Simulation summary

Q: What does rev-vdW-DF2 give for atomic Si adsorbed on Rh(111)?
A: The d(Si_ads–Rh_surf), shortest is 2.31 Å.